Simulation summary

We ran HSE06 ΔSCF on r2SCAN geometries on an O atom (neighbours Ga at 1.91 Å (which has 5 O), Ga at 1.92 Å (5 O), Zn at 2.02 Å (5 O); 2.94 Å from the defect) at an O vacancy (charge 0; the missing O was bonded to 2 Ga and 2 Zn; nearest metals Ga at 1.5 Å, Ga at 1.7 Å, Zn at 2.5 Å, Zn at 2.6 Å and Ga at 3.3 Å) in amorphous ternary oxide containing gallium and zinc in a mole ratio of 5 to 1 (remark: not checked against measurements; a learned potential made the glass) and found that its O 1s core-level shift (CLS) from the mean O binding energy in the pristine film is -0.54 eV.
We ran r2SCAN ΔSCF on an O atom (bonded to 1 Si at 1.59 Å and 1 Ti at 1.85 Å with an angle of 157°; 2.0 Å into the amorphous SiO2 from the electrode's outer plane) in a stack of metal-insulator-metal stack of amorphous HfO2 and amorphous SiO2 with TiN(001) electrodes (oxygen excess of 1.7 nm⁻²) (remark: atoms' shifts narrowly missed their lab check; one small model of the interface; the shift's zero is unsure by a few tenths of an eV; includes this model's interface dipole) and found that its core-level shift (CLS) of O 1s from its mean binding energy in amorphous HfO2 between 3 and 5.5 Å from the metal is -0.79 eV.
We ran LAK ΔSCF on r2SCAN geometries on an O atom (bonded to 2 Zr at 1.91 to 2.00 Å with an angle of 160°; 4.3 Å into the amorphous ZrO2 from the electrode's outer plane) in a stack of TiN(001)–amorphous ZrO2–TiN(001) junction with O added at an areal density of 5.2 nm⁻² (remark: atoms' shifts narrowly missed their lab check; one small model of the interface; the shift's zero is unsure by a few tenths of an eV) and found that its core-level shift (CLS) of O 1s from its mean binding energy in amorphous ZrO2 between 3 and 5.5 Å from the metal is -0.43 eV.
When an O atom (neighbours In at 2.01 Å (which has 5 O), In at 2.06 Å (5 O), In at 2.08 Å (6 O); 2.86 Å from the defect) at an O vacancy holding one H (charge +1; as H on metal; the missing O was bonded to 3 In; nearest metals In at 2.0 Å, In at 2.1 Å, In at 2.2 Å, In at 3.2 Å and Ga at 3.6 Å) in amorphous In-Ga-Zn oxide (In:Ga:Zn = 3:1:1) is calculated with HSE06 ΔSCF on r2SCAN geometries (remark: not checked against measurements; a learned potential made the glass; without the cell's charged background, about 0.2 eV higher per unit of positive charge), the O 1s core-level shift (CLS) from the mean O binding energy in the pristine film is -0.36 eV.
We ran PBEsol ΔSCF on HSE06 geometries on an O atom (bonded to 1 Al at 1.86 Å and 2 Zr at 2.05 to 2.13 Å; 2.9 Å from the defect's centre; 1.6 Å into the amorphous ZrO2 from the interface) at an O vacancy (charge +1; spin moment 1 μB; 3.1 Å into the amorphous ZrO2 from the interface) in a stack of amorphous Al2O3 capped with amorphous ZrO2 (remark: atoms' shifts narrowly missed their lab check; one small model of the interface; the mean of any spin-split line; includes a wider rearrangement of the stack) and found that its oxygen 1s binding energy minus its average over the interior of the amorphous ZrO2 lacking the defect is 0.91 eV.
We ran HSE06 ΔSCF on r2SCAN geometries on interstitial H in Si2N2O (Cmc21) (charge -1, atom: O with 2 Si at 1.61 to 1.66 Å, 2.2 Å from the defect) (remark: such values missed their lab check) and found that its binding-energy shift of the O 1s photoemission peak from its position in the defect-free material is -1.49 eV.
We ran HSE06 ΔSCF on r2SCAN+rVV10 geometries on an O atom (bonded to C, and to Al of the surface) of intact adsorbed HCOOH on pristine AlN(10-10) (surface coverage 1.08 nm⁻²) (remark: not checked against measurements; at best metastable, as a reacted form is lower) and found that its O 1s binding energy minus that of O bonded to C in gaseous HCOOH is -3.51 eV.
We ran r2SCAN ΔSCF on HSE06 geometries on an O atom (bonded to 2 Hf at 1.96 to 2.14 Å, 1 Ga at 2.30 Å and 1 In at 2.44 Å; 0.3 Å into the amorphous InGa3Zn2O8 from the interface) in a stack of amorphous InGa3Zn2O8 capped with amorphous HfO2 (remark: atoms' shifts narrowly missed their lab check; one small model of the interface) and found that its O 1s CLS vs. mean BE inside a-InGa3Zn2O8 is -0.95 eV.
When an O atom (of a hydroxyl; neighbours Zn at 2.08 Å (which has 5 O), In at 2.29 Å (4 O); H at 0.967 Å; 0.97 Å from the defect) at interstitial H (charge -1; as a hydroxyl; nearest metals Zn at 2.5 Å, In at 2.7 Å, Ga at 2.7 Å, Ga at 2.9 Å and Ga at 3.0 Å) in amorphous In-Ga-Zn oxide (In:Ga:Zn = 2:1:2) is calculated with HSE06 ΔSCF on r2SCAN geometries (remark: a learned potential made the glass; it may ionize in a larger cell; metals trap two of the electrons, and in HSE06 such forms are almost never as stable as charge +1; includes a lasting rearrangement of the glass; without the cell's charged background, about 0.2 eV higher per unit of positive charge), the O 1s core-level shift (CLS) from the mean O binding energy in the pristine film is 0.67 eV.
When S on O's site next to interstitial H in α-quartz SiO2 (P3221) (charge +1, atom: O with 2 Si at 1.59 to 1.64 Å, 2.9 Å from the defect) is calculated with PBEsol ΔSCF on r2SCAN geometries (remark: such values missed their lab check), the binding-energy shift of the O 1s photoemission peak from its position in the defect-free material is 1.07 eV.
We ran r2SCAN ΔSCF on a Rh atom occupying a Zr lattice site in monoclinic ZrO2 (P2_1/c, monoclinic) (charge -1, atom: O with 1 Rh at 1.99 Å and 2 Zr at 2.05 to 2.09 Å, 2.0 Å from the defect) (remark: such values missed their lab check) and found that its O 1s binding energy shift with respect to the corresponding site in the pristine bulk is 0.10 eV, its O 1s core-level shift with respect to the site-averaged pristine bulk value is -0.12 eV, its initial-state O 1s binding-energy shift with respect to the corresponding site in the pristine crystal is 0.34 eV and its final-state contribution to the O 1s core-level shift relative to the same site in the perfect crystal is -0.24 eV.
When an O atom (bonded to 3 Al at 1.75 to 1.87 Å; 3.0 Å from the defect's centre; 3.4 Å into the amorphous Al2O3 from the interface) at an O vacancy (charge +2; 5.4 Å into the amorphous Al2O3 from the interface) in a stack of a-Al2O3/(-201) β-Ga2O3 heterostructure is calculated with HSE06 ΔSCF (remark: atoms' shifts narrowly missed their lab check; one small model of the interface; the glass has partly ordered; includes a wider rearrangement of the stack; atoms move off their sites; includes this model's interface dipole), the core-level O 1s binding-energy shift (relative to the mean line inside the β-Ga2O3 without the defect) is 0.99 eV.
When an O atom (of a hydroxyl; neighbours In at 2.08 Å (which has 6 O), In at 2.18 Å (5 O), Zn at 2.27 Å (5 O); H at 1.010 Å; 1.01 Å from the defect) at interstitial H (charge +1; as a hydroxyl; nearest metals Zn at 2.5 Å, Zn at 2.5 Å, In at 2.5 Å, Ga at 2.8 Å and Ga at 2.8 Å) in amorphous In-Ga-Zn oxide (In:Ga:Zn = 4:2:3) is calculated with LAK ΔSCF on r2SCAN geometries (remark: a learned potential made the glass; without the cell's charged background, about 0.2 eV higher per unit of positive charge), the O 1s core-level shift (CLS) from the mean O binding energy in the pristine film is 0.87 eV.
We ran PBEsol ΔSCF on r2SCAN geometries on H in an interstitial position in rutile (TiO2) (charge +1, atom: O with 1 H at 0.98 Å and 3 Ti at 2.11 to 2.13 Å, 1.0 Å from the defect) (remark: such values missed their lab check; r2SCAN's shift here is within 25% of that measured for like bonds) and found that its binding-energy shift of the O 1s photoemission peak from its position in the defect-free material is 1.51 eV.
We ran r2SCAN ΔSCF on r2SCAN+rVV10 geometries on an O atom (bonded to H and C, and to Mg of the surface) of intact adsorbed HCOOH on pristine MgO(100) (surface coverage 0.71 nm⁻²) (remark: not checked against measurements; at best metastable, as a reacted form is lower) and found that its O 1s CLS vs. gaseous HCOOH (O site bonded to H and C) is -3.56 eV, its initial-state part of the O 1s shift (relative to O bonded to H and C in gaseous HCOOH) is -1.94 eV and its final-state (screening) part of the O 1s shift (relative to O bonded to H and C in gaseous HCOOH) is -1.62 eV.
When an O atom (neighbours Ga at 1.87 Å (which has 4 O), In at 2.09 Å (5 O), In at 2.10 Å (4 O); 2.35 Å from the defect) at an O vacancy (charge 0; the missing O was bonded to 3 In; nearest metals In at 1.7 Å, In at 2.1 Å, In at 2.1 Å, In at 3.1 Å and In at 3.6 Å) in non-crystalline In–Ga–Zn oxide with [In]:[Ga]:[Zn] = 10:1:1 is calculated with r2SCAN ΔSCF (remark: not checked against measurements; a learned potential made the glass), the O 1s core-level shift (CLS) from the mean O binding energy in the pristine film is 0.20 eV.